Calculated properties

- α-cristobalite SiO2(101) with 4.9 single silanols per nm², reaction O-V(NMe2)3* → O-V(NMe2)(NMeCH2)* + HNMe2 (hydrogen transfer between ligands; following O-H* + V(NMe2)4 → O-V(NMe2)3* + HNMe2; the grafted V is bonded to one O of the surface), 1.63 nm² cell: rev-vdW-DF2//r²SCAN+rVV10 (remark: not checked against measurements; the reference surface isn't in its lowest form) desorption energy of the gaseous product 0.92 eV